Computed values

Crystal & Symmetry & System & Theory & Remark & Result \\
\hline
aqueous equilibrium N2H6²⁺ ⇌ N2H5⁺ + H⁺ & - & ligand, in any protonation state: hydrazine & ωB97M-V/SMD//B3LYP-D4 with 12 explicit outer waters & the method's mean absolute error on like measurements is 1.1 log units & pKa at 25 °C -1.2; standard Gibbs energy of reaction at 25 °C -6.6 kJ/mol \\
orthorhombic Pca2_1 ZrO$_{2}$:Si with Si on 6.25% of cation sites and the dopants put into adjacent cation planes in turn, the planes normal to the polar phase's c axis & - & stress-free, Zr30Si2O64 cell & HSE06 & not checked against measurements & Hill bulk modulus 167 GPa; Hill shear modulus 81 GPa \\
the gas-phase dissociative electron attachment e⁻ + Si(NH2)(OMe) → Si(OMe)⁻ + NH2 & - & - & PBE0-D3(BJ)//ωB97X-D3(BJ) & not checked against measurements & thermochemical threshold energy at 0 K 3.75 eV \\
gas-phase dissociative electron attachment e⁻ + iPr-amd → (CH3)2CHNCNCH(CH3)2 + CH3⁻ & - & parent molecule: the neutral radical of the N,N'-diisopropylacetamidinato ligand & PBE0-D3(BJ)//ωB97X-D3(BJ) & not checked against measurements & thermochemical threshold energy at 0 K 1.19 eV \\
amorphous TiO2 with 4.1 OH per nm² & - & reaction C3H9Si* + H2O → C3H10OSi + H* at a full inhibitor layer of (dimethylamino)trimethylsilane (bound by SiMe3(NMe2) + H* → SiC3H9* + C2H7N; 3.4 per nm²), 1.46 nm² cell & r2SCAN+rVV10 & one patch of a glass that a learned potential made & Bader charge of the reacting Si atom at the transition state 3.03 e; Bader charge of the reacting H atom at the transition state 0.64 e \\
α-cristobalite SiO$_{2}$ cut along the (101) plane and hydroxylated to 4.9 Q³ Si–OH groups per nm² & - & etch step (*O)3TiF + HCl(g) → (*O)2TiClF···*OH (HCl adding across the Ti-O back bond; Ti in place of the reacting Si atom), 1.63 nm² cell & HSE06-D3(BJ)//r2SCAN+rVV10 & r2SCAN+rVV10 missed its lab check on barriers & activation barrier (from the adsorbed state) 0.64 eV; transition-state energy (relative to the separated reactants) 0.15 eV; reverse barrier 0.46 eV \\
aqueous-phase [BiF$_{2}$(H$_{2}$O)$_{5}$]+ & - & distorted pentagonal bipyramidal, singlet & ωB97M-V/SMD//B3LYP-D4 with no outer waters & - & intrinsic atomic orbital charge on Bi 1.86 e; mean intrinsic atomic orbital charge per F ligand -0.70 e; mean intrinsic atomic orbital charge per water ligand 0.11 e; intrinsic atomic orbital charge on the most positive H 0.434 e \\
the reaction CHCHCO* → CCHCO* + H* on Ni(111) & - & - & rev-vdW-DF2 & - & C-H distance in the transition state (breaking bond) 1.78 Å; magnitude of the transition state's imaginary frequency (rigid slab) 712 cm-1; net Bader charge on the adsorbate in the transition state -0.87 e; zero-point correction to the forward barrier -0.13 eV \\
reactant complex of the gas-phase reaction HfCp2Cl2 + Si(OH)(NH2)3 → Hf(OSi(NH2)3)CpCl2 + CpH & - & singlet; second reactant: a molecular model of a silanol on nitride; surface modeled: silicon nitride & r2SCAN-D4//ωB97X-D3(BJ) & not checked against measurements & enthalpy at 298 K relative to the separated reactants -32.3 kJ/mol \\
ordered Hf$_{0.5}$Zr$_{0.5}$O$_{2}$ & Pc, no. 7 & Pt$_{Hf}$, net spin 1 μB at charge +1 and 0 μB at charge 0 & HSE06 & such values missed their lab check & emission width at 0 K (electron capture at charge +1) 0.51 eV \\
amorphous In-Zn oxide (In:Zn = 1:2) & - & Zn atom (bonded to 4 O; 3.66 Å from the defect) at interstitial H (charge +1; as a hydroxyl; nearest metals Zn at 2.3 Å, In at 2.6 Å, In at 2.8 Å, In at 2.9 Å and Zn at 3.2 Å) & r2SCAN & not checked against measurements; a learned potential made the glass; without the cell's charged background, about 0.2 eV higher per unit of positive charge; with the core hole its sign may differ & initial-state Zn 1s binding-energy shift (relative to its element's mean in the defect-free film) 0.04 eV; initial-state Zn 1s binding-energy shift (relative to the same atom without the defect) 0.02 eV \\
gas-phase dissociative electron attachment e⁻ + nPrOH → nPr + OH⁻ & - & parent molecule: 1-propanol & r2SCAN-D4//ωB97X-D3(BJ) & not checked against measurements & thermochemical threshold energy at 0 K 2.07 eV \\
scission of SiH$_{3}$CH$_{3}$* into SiH$_{2}$CH$_{3}$* and H* on the (011) face of PtSi terminated by Si (axes b < a < c) & - & - & rev-vdW-DF2 & not checked against measurements & reaction energy (each species adsorbed separately) -1.36 eV \\
β-trisilicon tetranitride & - & Si$_{i}$, in its lowest form at each charge & r2SCAN & the spin is unsure; not checked against measurements & relaxation volume (charge 0) 5.6 Å³; slope of the formation energy with tensile biaxial strain in the (001) plane (charge 0) -153 meV/%; slope of the formation energy with tensile strain under uniaxial stress along [100] (charge 0, minimum over orientations) -143 meV/%; slope of the formation energy with tensile strain under uniaxial stress along [100] (charge 0, maximum over orientations) 55 meV/% \\
ordinary carbon-carbon bond near the boundary between SiO$_{2}$ and the polar faces of the 4H polytype of SiC (model 4) & - & 1.1 Å into the 4H-SiC from interface 1, the Si face, (0001), of 4H-SiC against SiO2, total charge 0, reaction: C-C + HCl → C-Cl + H-C & HISS + transition-state theory with a kT/h prefactor & one path at one site in one model; more than one step, with one saddle converged; not checked against measurements & log10 of the zero-point-corrected forward rate per second (at 125 °C) -45.1; log10 of the zero-point-corrected forward rate per second (at 400 °C) -21.2; log10 of the zero-point-corrected reverse rate per second (at 125 °C) 9.9; log10 of the zero-point-corrected reverse rate per second (at 400 °C) 11.4 \\
cubic BAs & F-43m & In on B's site, neutral & r2SCAN + T-matrix and Boltzmann transport & this method missed its lab check & threshold defect concentration (lowering the lattice thermal conductivity at 300 K by 10%) 4.7e+17 cm⁻³; threshold defect concentration (lowering the lattice thermal conductivity at 300 K by 50%) 5e+18 cm⁻³ \\